Ti8Si [I4/mmm], (100) surface, 8.6 Å film / PBEsol / E$_{surf}$ 2.1 J m-2
Ta6RhPt5 [Immm], (001) surface, 17.8 Å film / HSE06 (remark: doubtful: it includes the strain energy of another functional's geometry) / E$_{surf}$ 2.9 J m-2
AuCoS$_2$ (gold cobalt sulfide) [R$\bar{3}$m, no. 166], (10$\bar{1}$0)-oriented surface, 3.8 Å film / PBEsol+SOC / E$_{surf}$ 0.9 J m-2
Y$_3$C$_2$ (yttrium carbide) [R$\bar{3}$m, no. 166], (11$\bar{2}$0)-oriented surface, 3.6 Å film / r2SCAN / E$_{surf}$ 1.2 J m-2
Au5Ag2Cu [I4/mmm], (100) surface, 10.0 Å film / r2SCAN / E$_{surf}$ 1.1 J m-2
Al$_2$Ga$_2$NP$_3$ [R3m, no. 160], (11$\bar{2}$0)-oriented surface, 5.5 Å film / LDA (remark: doubtful: it includes the strain energy of another functional's geometry) / E$_{surf}$ 0.9 J m-2
Pt$_6$AuCu$_5$ intermetallic [Immm, no. 71], (001)-oriented surface, 11.6 Å film / MACE-MPA-0 (machine-learned potential) / E$_{surf}$ 1.8 J m-2
TiNb$_7$ intermetallic [I4/mmm, no. 139], (100)-oriented surface, 11.5 Å film / PBEsol / E$_{surf}$ 2.3 J m-2
CaYAuSn intermetallic [F$\bar{4}$3m, no. 216], (110)-oriented surface, 12.9 Å film / HISS+SOC (remark: doubtful: it includes the strain energy of another functional's geometry) / E$_{surf}$ 0.7 J m-2
Ba$_3$In$_2$Ge$_2$ (barium indium germanide) [Immm, no. 71], (100)-oriented surface, 4.5 Å film / WC (remark: doubtful: it includes the strain energy of another functional's geometry) / E$_{surf}$ 0.7 J m-2
Ba2AgSi [R3m], (11-20) surface, 9.1 Å film / HSE06 (remark: doubtful: it includes the strain energy of another functional's geometry) / E$_{surf}$ 0.5 J m-2
Fe4Pt2Pd3 [C2/m], (100) surface, 4.0 Å film / PET-OMat-S (machine-learned potential) / E$_{surf}$ 2.0 J m-2